DFT results

compound & system & theory & remark & result \\
\hline
In-Zn-O in the amorphous phase (In:Zn at. ratio 5:1) & O atom (bonded to 3 In; 2.40 Å from the defect) at interstitial H (charge -1; as a hydroxyl; nearest metals Zn at 2.1 Å, In at 2.5 Å, In at 2.5 Å, In at 2.6 Å and In at 3.2 Å) & r2SCAN meta-GGA & such values missed their lab check; a learned potential made the glass; it may ionize in a larger cell; metals trap two of the electrons, and in HSE06 such forms are almost never as stable as charge +1 & C_Q(¹⁷O) 5.79 MHz; electric field gradient asymmetry parameter 0.55 \\
InGaZnO4 (amorphous, low density, 4.75 g/cm³) & O atom (bonded to 3 In and 1 Ga; 3.05 Å from the defect) at interstitial H (charge -1; as a hydroxyl; nearest metals Ga at 2.4 Å, Zn at 2.5 Å, In at 2.5 Å, Zn at 3.0 Å and In at 3.0 Å) & r2SCAN meta-GGA & such values missed their lab check; a learned potential made the glass; it may ionize in a larger cell; metals trap two of the electrons, and in HSE06 such forms are almost never as stable as charge +1 & C_Q(¹⁷O) -3.05 MHz; electric field gradient asymmetry parameter 0.86 \\
amorphous multicomponent oxide with In, Ga and Zn cations in a mole ratio of 1:2:1 & O atom (bonded to 1 In, 1 Ga and 2 Zn; 2.80 Å from the defect) at an O vacancy holding one H (charge -1; as H on metal; the missing O was bonded to 1 In, 1 Ga and 1 Zn; nearest metals In at 2.0 Å, Zn at 2.1 Å, Ga at 2.6 Å, Ga at 3.2 Å and Zn at 3.5 Å) & r2SCAN meta-GGA & such values missed their lab check; a learned potential made the glass; metals trap two of the electrons, and in HSE06 such forms are almost never as stable as charge +1; includes a lasting rearrangement of the glass & C_Q(¹⁷O) 3.41 MHz; electric field gradient asymmetry parameter 0.57 \\
amorphous multicomponent oxide with In, Ga and Zn cations in a mole ratio of 3:1:2 & O atom (of a hydroxyl; neighbours Zn at 2.02 Å (which has 4 O), In at 2.24 Å (5 O); H at 0.985 Å; 0.98 Å from the defect) at interstitial H (charge -1; as a hydroxyl; nearest metals Zn at 2.4 Å, Zn at 2.4 Å, Zn at 2.6 Å, In at 2.6 Å and In at 2.7 Å) & HSE06 on r²SCAN geometries & such values missed their lab check; a learned potential made the glass; it may ionize in a larger cell; metals trap two of the electrons, and in HSE06 such forms are almost never as stable as charge +1; the sign means little, as η is near 1 & C_Q(¹⁷O) -5.03 MHz; electric field gradient asymmetry parameter 0.93 \\
amorphous In-Zn oxide (In:Zn = 1:3) & O atom (bonded to 1 In and 3 Zn; to 1 In and 4 Zn without the defect; 3.29 Å from the defect) at an O vacancy holding two H (charge 0; as two H on metals; the missing O was bonded to 1 In and 3 Zn; nearest metals Zn at 1.9 Å, Zn at 2.1 Å, Zn at 2.2 Å, In at 2.3 Å and Zn at 3.0 Å) & LAK on r²SCAN geometries & such values missed their lab check; a learned potential made the glass & C_Q(¹⁷O) 2.01 MHz \\
amorphous multicomponent oxide with In, Ga and Zn cations in a mole ratio of 3:1:1 & O atom (bonded to 2 In, 1 Ga and 1 Zn; 2.64 Å from the defect) at an O vacancy holding one H (charge -1; as H on metal; the missing O was bonded to 2 In and 1 Zn; nearest metals In at 1.6 Å, In at 2.1 Å, In at 2.2 Å, Zn at 2.6 Å and Zn at 3.1 Å) & LAK on r²SCAN geometries & such values missed their lab check; a learned potential made the glass; it may ionize in a larger cell; metals trap two of the electrons, and in HSE06 such forms are almost never as stable as charge +1 & C_Q(¹⁷O) -0.60 MHz \\
amorphous In-Ga-Zn oxide (In:Ga:Zn = 1:1:2) & O atom (bonded to 1 Ga and 2 Zn; 3.30 Å from the defect) at an O vacancy holding one H (charge +1; as H on metal; the missing O was bonded to 1 In, 1 Ga and 2 Zn; nearest metals Zn at 1.9 Å, Zn at 1.9 Å, In at 2.3 Å, Ga at 2.9 Å and Ga at 3.6 Å) & HSE06 on r²SCAN geometries & such values missed their lab check; a learned potential made the glass & C_Q(¹⁷O) -3.82 MHz \\
In-Ga-O in the amorphous phase (In:Ga at. ratio 1:1) & O atom (neighbours Ga at 1.82 Å (which has 4 O), In at 2.10 Å (3 O), In at 2.13 Å (5 O); 2.24 Å from the defect) at an O vacancy holding one H (charge -1; as H on metal; the missing O was bonded to 2 In and 1 Ga; nearest metals Ga at 1.7 Å, In at 2.3 Å, In at 2.4 Å, Ga at 3.1 Å and In at 3.2 Å) & HSE06 on r²SCAN geometries & such values missed their lab check; a learned potential made the glass; metals trap two of the electrons, and in HSE06 such forms are almost never as stable as charge +1 & C_Q(¹⁷O) 4.89 MHz; electric field gradient asymmetry parameter 0.28 \\
amorphous multicomponent oxide with In, Ga and Zn cations in a mole ratio of 10:1:1 & O atom (bonded to 3 In and 1 Ga; 2.89 Å from the defect) at interstitial H (charge -1; as a hydroxyl; nearest metals Ga at 2.4 Å, In at 2.8 Å, In at 3.0 Å, In at 3.1 Å and In at 3.1 Å) & LAK on r²SCAN geometries & such values missed their lab check; a learned potential made the glass; metals trap two of the electrons, and in HSE06 such forms are almost never as stable as charge +1; includes a lasting rearrangement of the glass & C_Q(¹⁷O) -2.58 MHz \\
amorphous In-Ga oxide (In:Ga = 1:5) & O atom (bonded to 3 Ga; 2.62 Å from the defect) at an O vacancy (charge 0; the missing O was bonded to 4 Ga; nearest metals Ga at 1.3 Å, Ga at 1.6 Å, Ga at 2.3 Å, Ga at 2.3 Å and Ga at 3.4 Å) & HSE06 on r²SCAN geometries & such values missed their lab check; a learned potential made the glass & C_Q(¹⁷O) 5.77 MHz \\
amorphous In-Ga-Zn oxide (In:Ga:Zn = 5:1:6) & O atom (bonded to 4 Zn; 2.75 Å from the defect) at interstitial H (charge -1; as H on metal; nearest metals Zn at 1.7 Å, Zn at 1.8 Å, Zn at 2.7 Å, Zn at 3.1 Å and Zn at 3.2 Å) & r2SCAN meta-GGA & such values missed their lab check; a learned potential made the glass; usually not the lowest form at this charge & C_Q(¹⁷O) 1.26 MHz; electric field gradient asymmetry parameter 0.31 \\
amorphous multicomponent oxide with In, Ga and Zn cations in a mole ratio of 2:1:1 & O atom (bonded to 3 In; 3.69 Å from the defect) at interstitial H (charge -1; as H on metal; nearest metals Ga at 1.9 Å, In at 2.0 Å, Zn at 2.5 Å, In at 3.0 Å and In at 3.1 Å) & r2SCAN meta-GGA & such values missed their lab check; a learned potential made the glass; usually not the lowest form at this charge & C_Q(¹⁷O) 4.68 MHz; electric field gradient asymmetry parameter 0.75 \\
amorphous multicomponent oxide with In, Ga and Zn cations in a mole ratio of 2:1:3 & O atom (bonded to 2 In and 1 Ga; 3.06 Å from the defect) at an O vacancy holding one H (charge -1; as H on metal; the missing O was bonded to 1 In, 1 Ga and 2 Zn; nearest metals In at 1.9 Å, Ga at 1.9 Å, Zn at 2.4 Å, Zn at 2.4 Å and Zn at 3.4 Å) & r2SCAN meta-GGA & such values missed their lab check; a learned potential made the glass; it may ionize in a larger cell; metals trap two of the electrons, and in HSE06 such forms are almost never as stable as charge +1 & C_Q(¹⁷O) 4.43 MHz; electric field gradient asymmetry parameter 0.76 \\
Ga2O3 in the amorphous phase & O atom (bonded to 3 Ga; 2.55 Å from the defect) at an O vacancy holding one H (charge -1; as H on metal; the missing O was bonded to 3 Ga; nearest metals Ga at 1.6 Å, Ga at 1.6 Å, Ga at 2.1 Å, Ga at 3.3 Å and Ga at 3.4 Å) & r2SCAN meta-GGA & such values missed their lab check; a learned potential made the glass; metals trap two of the electrons, and in HSE06 such forms are almost never as stable as charge +1; the sign means little, as η is near 1 & C_Q(¹⁷O) -5.19 MHz; electric field gradient asymmetry parameter 0.90 \\
amorphous In-Zn oxide (In:Zn = 1:5) & O atom (bonded to 4 Zn at 1.92 to 2.09 Å), defect-free, quenched sample 1 & LAK on r²SCAN geometries & such values missed their lab check; a learned potential made the glass; the sign means little, as η is near 1 & C_Q(¹⁷O) 1.51 MHz \\
amorphous In-Ga-Zn oxide (In:Ga:Zn = 2:1:2) & O atom (bonded to 3 In and 1 Ga at 1.84 to 2.50 Å), defect-free, quenched sample 3 & LAK on r²SCAN geometries & such values missed their lab check; a learned potential made the glass & C_Q(¹⁷O) -4.26 MHz \\
Ga-Zn-O in the amorphous phase (Ga:Zn at. ratio 1:1) & O atom (neighbours Ga at 1.77 Å (which has 3 O), Ga at 1.80 Å (4 O); 2.88 Å from the defect) at an O vacancy holding two H (charge 0; as two H on metals; the missing O was bonded to 2 Ga and 2 Zn; nearest metals Ga at 1.9 Å, Zn at 2.3 Å, Zn at 2.7 Å, Zn at 3.0 Å and Ga at 3.0 Å) & LAK on r²SCAN geometries & such values missed their lab check; a learned potential made the glass & C_Q(¹⁷O) -4.77 MHz; electric field gradient asymmetry parameter 0.73 \\
amorphous In2O3 & O atom (bonded to 4 In; 3.00 Å from the defect) at interstitial H (charge -1; as H on metal; nearest metals In at 1.9 Å, In at 2.0 Å, In at 2.8 Å, In at 2.8 Å and In at 3.1 Å) & r2SCAN meta-GGA & such values missed their lab check; a learned potential made the glass; usually not the lowest form at this charge; includes a lasting rearrangement of the glass & C_Q(¹⁷O) -2.70 MHz; electric field gradient asymmetry parameter 0.72 \\
amorphous multicomponent oxide with In, Ga and Zn cations in a mole ratio of 5:1:3 & O atom (bonded to 2 In and 2 Zn at 1.99 to 2.17 Å), defect-free, melt-quenched sample 1 & HSE06 on r²SCAN geometries & such values missed their lab check; a learned potential made the glass & C_Q(¹⁷O) -4.30 MHz \\
amorphous multicomponent oxide with In, Ga and Zn cations in a mole ratio of 4:2:3 & O atom (bonded to 3 In and 1 Zn at 2.01 to 2.24 Å), defect-free, melt-quenched sample 5 & HSE06 on r²SCAN geometries & such values missed their lab check; a learned potential made the glass & C_Q(¹⁷O) 2.06 MHz \\
In-Ga-O in the amorphous phase (In:Ga at. ratio 3:1) & O atom (bonded to 3 In and 1 Ga at 1.89 to 2.36 Å), defect-free, melt-quenched sample 2 & r²SCAN with semicore states & such values missed their lab check; a learned potential made the glass & C_Q(¹⁷O) -2.45 MHz \\
amorphous multicomponent oxide with In, Ga and Zn cations in a mole ratio of 1:3:2 & O atom (bonded to 3 Ga; 3.12 Å from the defect) at interstitial H (charge -1; as a hydroxyl; nearest metals Ga at 2.4 Å, Zn at 2.7 Å, Ga at 2.9 Å, In at 3.1 Å and In at 3.2 Å) & r2SCAN meta-GGA & such values missed their lab check; a learned potential made the glass; metals trap two of the electrons, and in HSE06 such forms are almost never as stable as charge +1; includes a lasting rearrangement of the glass & C_Q(¹⁷O) 6.25 MHz; electric field gradient asymmetry parameter 0.16 \\
Ga-Zn-O in the amorphous phase (Ga:Zn at. ratio 5:1) & O atom (of a hydroxyl; neighbours Ga at 1.82 Å (which has 4 O), Ga at 1.97 Å (6 O); H at 0.979 Å; 0.98 Å from the defect) at interstitial H (charge +1; as a hydroxyl; nearest metals Ga at 2.3 Å, Ga at 2.4 Å, Ga at 2.5 Å, Ga at 2.5 Å and Ga at 3.1 Å) & HSE06 on r²SCAN geometries & such values missed their lab check; a learned potential made the glass & C_Q(¹⁷O) -5.95 MHz; electric field gradient asymmetry parameter 0.80 \\
In-Ga-O in the amorphous phase (In:Ga at. ratio 2:1) & O atom (bonded to 2 In and 1 Ga; 3.91 Å from the defect) at interstitial H (charge -1; as a hydroxyl; nearest metals In at 2.4 Å, In at 2.5 Å, In at 2.6 Å, Ga at 2.8 Å and In at 3.1 Å) & r2SCAN meta-GGA & such values missed their lab check; a learned potential made the glass; the structure isn't a minimum in HSE06; it may ionize in a larger cell; metals trap two of the electrons, and in HSE06 such forms are almost never as stable as charge +1 & C_Q(¹⁷O) 4.87 MHz; electric field gradient asymmetry parameter 0.28 \\